compound & space group & measured & functional & result \\
\hline
ScBiSr$_2$O$_6$ & No. 14 & - & HSE06 & calculated minimum direct energy gap 3.97 eV; mass density 6.37 g cm⁻³; decomposition energy ΔE$_d$ (compound minus competing phases) -50 meV per atom \\
Li$_2$NaSb & No. 225 & - & HSE06 & calculated minimum direct energy gap 2.49 eV; calculated fundamental gap including spin–orbit effects 1.02 eV \\
InGa2Sb3 & Cc & - & HSE06 & calculated minimum direct energy gap 0.65 eV; calculated fundamental gap including spin–orbit effects 0.40 eV \\
CsCl-type TlCl & - & smallest direct gap 3.42 eV & HSE06 & calculated minimum direct energy gap 2.73 eV \\
WSc$_2$O$_6$ & No. 150 & - & HSE06 & calculated minimum direct energy gap 4.67 eV; calculated fundamental gap including spin–orbit effects 4.50 eV \\
SnBaO$_3$ & No. 194 & SnBaO3 (Pm-3m): smallest direct gap 3.5 eV (single crystal, onset of direct absorption, approximate, ellipsometry); SnBaO3 (cubic): band gap 2.95 eV (single crystal, indirect, undoped, optical absorption) & HSE06 & calculated minimum direct energy gap 3.52 eV; calculated fundamental gap including spin–orbit effects 3.52 eV \\
Bi$_2$O$_3$ & No. 205 & Bi2O3 (α (bismite), P21/c): density 9.371 g/cm³ (298 K, X-ray density); Bi2O3 (β, tetragonal, P-421c): band gap 2.58 eV & HSE06 & calculated minimum direct energy gap 4.02 eV; mass density 8.23 g cm⁻³; decomposition energy ΔE$_d$ (compound minus competing phases) 21 meV per atom \\
PbSn3O8 & P-421m & - & HSE06 & calculated minimum direct energy gap 1.87 eV; calculated fundamental gap including spin–orbit effects 1.89 eV \\
half-Heusler CoHfSb & No. 216 & - & HSE06 & calculated minimum direct energy gap 2.49 eV \\
Ca2YAgAsBr5 & P-3m1 & - & HSE06 & calculated minimum direct energy gap 2.53 eV; calculated fundamental gap including spin–orbit effects 2.26 eV \\
Cs2ZnGeSe4 & I-42m & - & HSE06+D3 & calculated minimum direct energy gap 3.11 eV; calculated fundamental gap including spin–orbit effects 2.57 eV; mass density 5.11 g cm⁻³; decomposition energy ΔE$_d$ (compound minus competing phases) 32 meV per atom \\
BeLi$_2$O$_2$ & No. 33 & - & HSE06 & calculated minimum direct energy gap 7.84 eV \\